Computed values

When an interstitial helium atom (He$_{i}$) in rhombohedral nickel iridium aluminum silicide Ni$_8$IrAl$_8$Si$_2$ (space group R-3m) is calculated with r²SCAN, the E$_{bind}$ (single He interstitial) is -1.60 eV, the change in cell volume induced by one extra helium atom is 3.8 Å3 and the Δμ$_{tot}$ of the cell upon incorporation of a single He atom is 0.00 μB. When an interstitial helium atom (He$_{i}$) in rhombohedral titanium nitride Ti$_6$N$_7$ (space group R-3) is calculated with r²SCAN (remark: in a cell of 13 atoms), the E$_{bind}$ (single He interstitial) is -1.07 eV and the change in cell volume induced by one extra helium atom is 2.2 Å3. We ran r²SCAN on an interstitial helium atom (He$_{i}$) in monoclinic yttrium zirconium nitride Y$_2$Zr$_5$N$_8$ (space group C2/m) (remark: in a cell of 15 atoms) and found that its E$_{bind}$ (single He interstitial) is -0.55 eV and its change in cell volume induced by one extra helium atom is 1.4 Å3. When an interstitial helium atom (He$_{i}$) in pyrochlore In$_2$Ru$_2$O$_7$ is calculated with r²SCAN, the E$_{bind}$ (single He interstitial) is -1.29 eV, the change in cell volume induced by one extra helium atom is 3.0 Å3 and the Δμ$_{tot}$ of the cell upon incorporation of a single He atom is 0.00 μB. We ran r²SCAN on an interstitial helium atom (He$_{i}$) in monoclinic TiSi$_2$O$_6$ (space group C2) and found that its E$_{bind}$ (single He interstitial) is -0.33 eV, its change in cell volume induced by one extra helium atom is 9.1 Å3 and its Δμ$_{tot}$ of the cell upon incorporation of a single He atom is 0.00 μB. When interstitial He in Sc2Os (space group I4/mcm) is calculated with r²SCAN, the E$_{bind}$ (single He interstitial) is -1.88 eV, the change in cell volume induced by one extra helium atom is 5.7 Å3 and the Δμ$_{tot}$ of the cell upon incorporation of a single He atom is 0.00 μB. We ran r²SCAN on an interstitial helium atom (He$_{i}$) in trigonal yttrium zirconium nitride Y$_2$ZrN$_3$ (space group P-3m1) and found that its E$_{bind}$ (single He interstitial) is -2.69 eV, its change in cell volume induced by one extra helium atom is 4.2 Å3 and its Δμ$_{tot}$ of the cell upon incorporation of a single He atom is 0.00 μB. We ran r²SCAN on interstitial He in Th3Pt4 (space group R-3) (remark: in a cell of 14 atoms) and found that its E$_{bind}$ (single He interstitial) is -2.03 eV and its change in cell volume induced by one extra helium atom is 13.9 Å3. We ran r²SCAN on an interstitial helium atom (He$_{i}$) in trigonal strontium hafnium nitride Sr$_2$Hf$_6$N$_9$ (space group P-31m) (remark: in a cell of 17 atoms) and found that its E$_{bind}$ (single He interstitial) is -0.32 eV and its change in cell volume induced by one extra helium atom is 1.0 Å3. We ran r²SCAN on an interstitial helium atom (He$_{i}$) in hexagonal hafnium nickel arsenide HfNiAs (space group P6$_3$/mmc) (remark: in a cell of 36 atoms) and found that its E$_{bind}$ (single He interstitial) is -1.55 eV and its change in cell volume induced by one extra helium atom is 3.4 Å3. When an interstitial helium atom (He$_{i}$) in hexagonal Sc$_2$CSe (space group P6$_3$/mmc) is calculated with r²SCAN, the E$_{bind}$ (single He interstitial) is -2.22 eV, the change in cell volume induced by one extra helium atom is 5.7 Å3 and the Δμ$_{tot}$ of the cell upon incorporation of a single He atom is 0.00 μB. We ran r²SCAN on an interstitial helium atom (He$_{i}$) in monoclinic Th$_7$Co$_4$Ge$_2$Si$_7$ (space group Pm) and found that its E$_{bind}$ (single He interstitial) is -0.87 eV, its change in cell volume induced by one extra helium atom is 3.1 Å3 and its Δμ$_{tot}$ of the cell upon incorporation of a single He atom is 0.03 μB. We ran r²SCAN on an interstitial helium atom (He$_{i}$) in monoclinic HfAs$_2$O$_7$ (space group P2$_1$) (remark: in a cell of 20 atoms) and found that its E$_{bind}$ (single He interstitial) is -0.04 eV and its change in cell volume induced by one extra helium atom is 2.9 Å3. We ran r²SCAN on interstitial He in Sc6Hf4C8Bi (space group P2/m) and found that its E$_{bind}$ (single He interstitial) is -0.35 eV, its change in cell volume induced by one extra helium atom is 2.4 Å3 and its Δμ$_{tot}$ of the cell upon incorporation of a single He atom is 0.00 μB. When interstitial He in NaSi2N3 (space group Cmc21) is calculated with r²SCAN, the E$_{bind}$ (single He interstitial) is -1.62 eV, the change in cell volume induced by one extra helium atom is 3.0 Å3 and the Δμ$_{tot}$ of the cell upon incorporation of a single He atom is 0.00 μB. When an interstitial helium atom (He$_{i}$) in rutile-type ZrO$_2$ (space group P4$_2$/mnm) is calculated with r²SCAN, the E$_{bind}$ (single He interstitial) is -1.42 eV and the change in cell volume induced by one extra helium atom is 1.5 Å3. We ran r²SCAN on interstitial He in Zr3Ta2Sn3 (space group P63/mcm) and found that its E$_{bind}$ (single He interstitial) is -1.86 eV, its change in cell volume induced by one extra helium atom is 4.4 Å3 and its Δμ$_{tot}$ of the cell upon incorporation of a single He atom is 0.00 μB. When interstitial He in Hf3S4 (space group P63/m) is calculated with r²SCAN, the E$_{bind}$ (single He interstitial) is 0.00 eV, the change in cell volume induced by one extra helium atom is 0.3 Å3 and the Δμ$_{tot}$ of the cell upon incorporation of a single He atom is 0.00 μB. When an interstitial helium atom (He$_{i}$) in monoclinic aluminum titanium oxide Al$_2$TiO$_5$ (space group P2/m) is calculated with r²SCAN, the E$_{bind}$ (single He interstitial) is -0.41 eV, the change in cell volume induced by one extra helium atom is 2.6 Å3 and the Δμ$_{tot}$ of the cell upon incorporation of a single He atom is 0.00 μB. We ran r²SCAN on an interstitial helium atom (He$_{i}$) in alpha-TiO (space group C2/m) and found that its E$_{bind}$ (single He interstitial) is -1.00 eV, its change in cell volume induced by one extra helium atom is 2.4 Å3 and its Δμ$_{tot}$ of the cell upon incorporation of a single He atom is 0.02 μB. We ran r²SCAN on an interstitial helium atom (He$_{i}$) in orthorhombic intermetallic Y$_5$Ni$_{10}$Ir$_2$ (space group Imm2) (remark: in a cell of 17 atoms) and found that its E$_{bind}$ (single He interstitial) is -0.86 eV and its change in cell volume induced by one extra helium atom is 2.5 Å3. When an interstitial helium atom (He$_{i}$) in hexagonal lutetium nitride Lu$_2$N (space group P-6m2) is calculated with r²SCAN, the E$_{bind}$ (single He interstitial) is -1.93 eV, the change in cell volume induced by one extra helium atom is 1.8 Å3 and the Δμ$_{tot}$ of the cell upon incorporation of a single He atom is -0.93 μB. We ran r²SCAN on an interstitial helium atom (He$_{i}$) in Mn5Si3-type Zr$_5$Si$_3$ and found that its E$_{bind}$ (single He interstitial) is -2.05 eV, its change in cell volume induced by one extra helium atom is 4.8 Å3 and its Δμ$_{tot}$ of the cell upon incorporation of a single He atom is 0.00 μB. We ran r²SCAN on an interstitial helium atom (He$_{i}$) in orthorhombic lanthanum lutetium zirconium sulfide La$_2$LuZr$_4$S$_{10}$ (space group Cmcm) and found that its E$_{bind}$ (single He interstitial) is -1.08 eV, its change in cell volume induced by one extra helium atom is 4.9 Å3 and its Δμ$_{tot}$ of the cell upon incorporation of a single He atom is 0.00 μB. When an interstitial helium atom (He$_{i}$) in hexagonal intermetallic ScPt$_2$In (space group P6$_3$/mmc) is calculated with r²SCAN, the E$_{bind}$ (single He interstitial) is -1.59 eV, the change in cell volume induced by one extra helium atom is 3.4 Å3 and the Δμ$_{tot}$ of the cell upon incorporation of a single He atom is 0.00 μB. When interstitial He in Ca2Pd5O12 (space group P-1) is calculated with r²SCAN (remark: in a cell of 19 atoms), the E$_{bind}$ (single He interstitial) is -0.30 eV and the change in cell volume induced by one extra helium atom is 3.6 Å3. When an interstitial helium atom (He$_{i}$) in monoclinic ordered K$_{0.5}$Na$_{0.5}$LaVO$_4$ (space group P2$_1$/m) is calculated with r²SCAN, the E$_{bind}$ (single He interstitial) is -0.48 eV, the change in cell volume induced by one extra helium atom is 5.1 Å3 and the Δμ$_{tot}$ of the cell upon incorporation of a single He atom is 0.00 μB. We ran r²SCAN on an interstitial helium atom (He$_{i}$) in trigonal scandium nitride Sc$_{39}$N$_{34}$ (space group P-3m1) and found that its E$_{bind}$ (single He interstitial) is -1.96 eV, its change in cell volume induced by one extra helium atom is 4.4 Å3 and its Δμ$_{tot}$ of the cell upon incorporation of a single He atom is 0.00 μB. We ran r²SCAN on an interstitial helium atom (He$_{i}$) in monoclinic Na$_2$Mg$_2$NiGa$_4$Al$_{18}$Ti$_2$O$_{41}$ (space group C2/m) and found that its E$_{bind}$ (single He interstitial) is -0.27 eV, its change in cell volume induced by one extra helium atom is -2.4 Å3 and its Δμ$_{tot}$ of the cell upon incorporation of a single He atom is 0.00 μB.